First-principles data

r2SCAN meta-GGA gives a neutral missing boron atom in CaRu2BGe2 (space group No. 123) (24 atoms per supercell, pure elements as reference) a formation energy of -0.8 eV.
r2SCAN+SOC gives neutral indium on the titanium site (next to 2 In and 10 Ti) in Ti5In (space group No. 189) (indium-rich, 36 atoms/cell) (remark: doubtful: it includes the strain energy of another functional's geometry) a formation energy of -0.5 eV.
r2SCAN meta-GGA predicts that a neutral hydrogen interstitial defect in Cd3InAlO6 (space group No. 160) (33 atoms per supercell, pure elements as reference) (remark: doubtful) has a formation energy of 0.0 eV.
r2SCAN meta-GGA predicts that a neutral missing scandium atom (site 2 of 2) in LaYSc6 (space group No. 187) (24 atoms per supercell, pure elements as reference) has a formation energy of 1.5 eV.
DFT-LDA predicts that a neutral Sb-on-Ca antisite in Ca4InSb (space group P4/mmm) (24-atom cell, from the pure elements) has a formation energy of 0.4 eV.
SevenNet-l3i5 (machine-learned potential) predicts that a neutral C-on-Ni antisite in ScCo2NiC (space group P4/mmm) (30-atom cell, from the pure elements) has a formation energy of 1.9 eV.
r2SCAN meta-GGA gives a neutral missing titanium atom (site 1 of 2) in Ti3WSi8 (space group No. 21) (24 atoms per supercell, pure elements as reference) a formation energy of 3.6 eV.
r2SCAN meta-GGA gives a neutral native arsenic interstitial in Ga2Al5As7 (space group No. 8) (42 atoms per supercell, pure elements as reference) a formation energy of 3.7 eV.
DFT-LDA gives a neutral Sn vacancy in AgCu2SnSe4 (space group I-42m) (32-atom cell, from the pure elements) (remark: doubtful: it includes the strain energy of another functional's geometry) a formation energy of 3.5 eV.
r2SCAN+SOC predicts that a neutral missing platinum atom (site 4 of 5) in NbPt12Al3 (space group No. 123) (32 atoms per supercell, pure elements as reference) (remark: doubtful: it includes the strain energy of another functional's geometry) has a formation energy of 1.6 eV.
r2SCAN+SOC gives a neutral missing molybdenum atom (site 2 of 3) in Ta2Mo3CrC6 (space group No. 156) (48 atoms per supercell, pure elements as reference) a formation energy of 5.8 eV.
HSE06 hybrid DFT gives a neutral Ga-on-Pt antisite (site 2 of 4) in Hf2Pt9Ga (space group P4/mmm) (24-atom cell, from the pure elements) (remark: doubtful: it includes the strain energy of another functional's geometry) a formation energy of 1.0 eV.
HSE06 hybrid DFT gives a neutral missing iridium atom in IrRhCuSi (space group No. 216) (32 atoms per supercell, pure elements as reference) (remark: doubtful: it includes the strain energy of another functional's geometry) a formation energy of 1.2 eV.
DFT (PBEsol) predicts that neutral platinum on the zinc site (next to 8 La) in La6PtZn5 (space group No. 12) (36 atoms per supercell, pure elements as reference) has a formation energy of -1.7 eV.
BEEF-vdW gives neutral tantalum on the aluminum site (next to 5 Al, 8 Fe and 1 Ta) in TaFe4Al3 (space group No. 123) (32 atoms per supercell, pure elements as reference) (remark: doubtful: it includes the strain energy of another functional's geometry) a formation energy of 0.3 eV.
r2SCAN+D3(BJ)-ATM gives a neutral missing aluminum atom (next to 4 Sb) in Al5PSb4 (space group No. 82) (40 atoms per supercell, pure elements as reference) (remark: doubtful) a formation energy of 3.1 eV.
HSE06 hybrid DFT predicts that a neutral Co-on-P antisite in CoPTe (space group Pmn21) (24-atom cell, from the pure elements) (remark: doubtful: it includes the strain energy of another functional's geometry) has a formation energy of 3.2 eV.
AM05 gives a neutral Cr-on-Mn antisite in Cr3MnGa2 (space group P4mm) (24-atom cell, from the pure elements) (remark: doubtful: it includes the strain energy of another functional's geometry) a formation energy of 0.2 eV.
MACE-MPA-0 (machine-learned potential) gives a neutral Al-on-Pt antisite in BaPtAl6 (space group P4/mmm) (32-atom cell, from the pure elements) a formation energy of 3.0 eV.
SevenNet-l3i5 (machine-learned potential) predicts that a neutral missing nitrogen atom (site 2 of 4) in Ti4Nb3N7 (space group No. 12) (42 atoms per supercell, pure elements as reference) has a formation energy of 2.0 eV.
HSE06 hybrid DFT gives a neutral missing titanium atom (site 2 of 2) in Ti3VO8 (space group No. 71) (36 atoms per supercell, pure elements as reference) (remark: doubtful: it includes the strain energy of another functional's geometry) a formation energy of 12.4 eV.
r2SCAN meta-GGA predicts that a neutral Ge-on-Si antisite (next to 3 Ge and 1 Si) in Ge7Si3C4 (space group Cm) (42-atom cell, from the pure elements) has a formation energy of 0.2 eV.
DFT (PBEsol) predicts that a neutral Fr vacancy in FrCoF3 (space group P63/mmc) (30-atom cell, from the pure elements) has a formation energy of 3.0 eV.
DFT (PBEsol) predicts that a neutral missing sulfur atom (site 6 of 7) in In2Sn3S7 (space group No. 11) (48 atoms per supercell, pure elements as reference) has a formation energy of 1.6 eV.
DFT (PBEsol) gives a neutral missing selenium atom in KTl2TaSe4 (space group No. 121) (32 atoms per supercell, pure elements as reference) a formation energy of 3.9 eV.
rev-vdW-DF2 predicts that a neutral native bismuth interstitial in AuCu3Sn2Bi2 (space group No. 156) (32 atoms per supercell, pure elements as reference) (remark: doubtful: it includes the strain energy of another functional's geometry) has a formation energy of 3.4 eV.
HSE06 hybrid DFT predicts that a neutral missing strontium atom in SrAgIn2 (space group No. 63) (32 atoms per supercell, pure elements as reference) (remark: doubtful: it includes the strain energy of another functional's geometry) has a formation energy of 2.3 eV.
r2SCAN+rVV10 gives a neutral native vanadium interstitial in KVS2O8 (space group No. 12) (36 atoms per supercell, pure elements as reference) a formation energy of 0.6 eV.
r2SCAN+rVV10 gives a neutral missing carbon atom (next to 2 Fe) in Y2FeC2 (space group No. 12) (30 atoms per supercell, pure elements as reference) (remark: doubtful: it includes the strain energy of another functional's geometry) a formation energy of 1.2 eV.
r2SCAN meta-GGA gives a neutral missing selenium atom (site 6 of 7) in Cd4Zn4Se7Te (space group No. 156) (48 atoms per supercell, pure elements as reference) a formation energy of 3.7 eV.
PET-MAD-S 1.6 (machine-learned potential) predicts that a neutral carbon interstitial defect in Ti4CuSe8 (space group No. 119) (26 atoms per supercell, pure elements as reference) has a formation energy of 2.6 eV.
r2SCAN meta-GGA gives a neutral native aluminum interstitial in Sc12ZrAl3 (space group No. 123) (32 atoms per supercell, pure elements as reference) a formation energy of 1.5 eV.